First-principles data

Compound & Space group & System & measured & Functional & Remark & Result \\
\hline
SnAuBa & P63/mmc & - & - & DFT (LDA) & - & cell volume per atom 29.8 Å3/atom \\
ordered GaAs0.25P0.75 & Amm2 & - & GaAs0.25P0.75 (alloy, F-43m): band gap 2.12 eV (300 K, indirect, single-crystal epitaxial film, optical measurement) & rMGGAC & doubtful: the run may have ended in a false, metastable or unconverged electronic or spin state & calculated band-gap energy 1.71 eV \\
TlAsSe2 & R3m & - & - & r2SCAN+SOC & - & hole effective mass (harmonic mean over directions) 0.550 m₀ \\
ZrTa2C3 & P4/nmm & - & - & DFT (r2SCAN) & doubtful & resistivity ρ at 300 K 33.7 μΩ·cm \\
rhombohedral aluminium carbide & - & applied [0001]–[11-20] shear of +1.8% & - & DFT-PBEsol & - & energy relative to the unstrained structure 1.218 meV/atom; stress in shear 1.892 GPa \\
CaPdGeSi2 & I4mm & - & - & mBEEF & - & cell volume per atom 18.2 Å3/atom \\
Fr2CdH4 & I4/mmm & +3.6% shear strain between [001] and [110] & - & HLE17 & - & calculated minimum direct energy gap 3.290 eV \\
Hg2Cd3S2Te3 & Imm2 & - & - & DFT (r2SCAN) & doubtful: the gap is so narrow that the bands may be inverted & m_e* 0.05 m₀ \\
Ca3SiO & Imma & (001)-plane biaxial strain: +1% & - & hybrid DFT (HSE06) & - & longest Ca–X distance (X = first-shell neighbor) 2.385 Å; strain perpendicular to the (001) plane -0.439 % \\
ZnNiAuHf & F-43m & - & - & DFT (r2SCAN) & - & ΔH_f -0.36 eV/atom \\
rock-salt indium monotelluride & - & (111) plane strained biaxially by +2.4%, remaining dimensions unchanged & - & DFT (LDA) & - & density of electronic states g(E) within roughly 0.2 eV on either side of the Fermi level 0.468 states/eV per atom; avg. Fermi velocity v_F 9.959 10⁵ m/s; energy relative to the unstrained structure 10.06 meV/atom; avg. in-plane stress (+ = tension) 2.524 GPa \\
Hg3In3As2PSe3 & Cm & - & - & AM05 & - & cell volume per atom 28.6 Å3/atom \\
TlRb5C2O6F2 & Pm & - & - & DFT-PBEsol & doubtful: the cell and its end members may not have kept one structure & mixing enthalpy with respect to P63/m Tl3CO3F and P63/m Rb3CO3F -7.462 meV/atom \\
MoNb & Cmm2 & - & Nb0.5Mo0.5 (alloy, bcc, Im-3m): Debye temperature 380 K (calorimetric) & PET-OMAD-S (machine-learned potential) & - & arithmetic mean of the Voigt and Reuss shear moduli 59.21 GPa; Young's modulus E in the Hill approximation 161.6 GPa; Poisson's ratio (Hill) 0.365; v_L (polycrystal) 5.383 km/s; S-wave velocity of the polycrystalline material 2.484 km/s; θ_D from elastic constants 328.3 K \\
arsenic(III) fluoride (AsF3) & Cmcm & - & - & evGW0@PBEsol & - & calculated band-gap energy 6.68 eV \\
BaMg3SnN4 & Cm & - & - & DFT-PBEsol & - & arithmetic mean of the Voigt and Reuss shear moduli 59.82 GPa; Young's modulus E in the Hill approximation 150.4 GPa; Poisson's ratio (Hill) 0.257; v_L (polycrystal) 6.122 km/s; S-wave velocity of the polycrystalline material 3.501 km/s \\
In6Ir & P4/mmm & at a pressure of 4 GPa & - & DFT (r2SCAN) & - & lowest Γ-point phonon frequency excluding acoustic modes (imaginary reported as negative) 31.21 cm⁻¹ \\
AlInTi2C & P4/mmm & - & - & DFT (r2SCAN) & - & out-of-plane (c-axis) ρλ product 12.53 10⁻¹⁶ Ω m² \\
CdAgNaSiO4 & I-4 & - & - & DFT (r2SCAN) & - & lowest Γ-point phonon frequency excluding acoustic modes (imaginary reported as negative) 49.92 cm⁻¹ \\
Zn2CuLi & P63/mmc & - & - & DFT-PBEsol & - & lowest Γ-point phonon frequency excluding acoustic modes (imaginary reported as negative) 27.75 cm⁻¹ \\
In6P3AsSb2 & P3m1 & -0.5% strain applied along the [1-100] axis & - & DFT (r2SCAN) & - & lowest Γ-point phonon frequency excluding acoustic modes (imaginary reported as negative) 26.06 cm⁻¹ \\
IrPt2Ag & Pmmm & - & - & vdW-DF-cx & - & lowest Γ-point phonon frequency excluding acoustic modes (imaginary reported as negative) 93.93 cm⁻¹ \\
WLuO4 & Cmmm & - & - & DFT (LDA) & - & density of electronic states g(E) within roughly 0.2 eV on either side of the Fermi level 0.482 states/eV per atom \\
Al2Co2LaB & P4/mmm & - & - & DFT (r2SCAN) & - & lowest Γ-point phonon frequency excluding acoustic modes (imaginary reported as negative) 115.4 cm⁻¹ \\
SrLiSb & P4/nmm & - & - & GAM & - & lowest Γ-point phonon frequency excluding acoustic modes (imaginary reported as negative) 66.13 cm⁻¹ \\
IrPtSi & F-43m & - & - & vdW-DF3-opt2 & without LO-TO splitting & highest optical phonon frequency at Γ 357 cm⁻¹ \\
PbCd2SeTe2 & Cm & +1.5% uniaxial strain along [010] & - & DFT (r2SCAN) & - & energy relative to the unstrained structure 0.762 meV/atom; uniaxial stress σ (positive in tension) 0.443 GPa \\
AlAuHf & F-43m & - & - & DFT (r2SCAN) & - & calculated minimum direct energy gap 0.990 eV \\
SrMg2O3 & P-3m1 & - & - & DFT (r2SCAN) & without LO-TO splitting & highest optical phonon frequency at Γ 601 cm⁻¹ \\
V6IrCo & Pm-3 & - & - & DFT (r2SCAN) & - & calculated band-gap energy 0.00 eV \\
Ga3InP3Sb & P3m1 & at a pressure of 2 GPa & - & PET-OMat-S (machine-learned potential) & - & lowest Γ-point phonon frequency excluding acoustic modes (imaginary reported as negative) 33.67 cm⁻¹ \\
GaZn2Pt & P63/mmc & - & - & BEEF-vdW & - & cell volume per atom 16.5 Å3/atom \\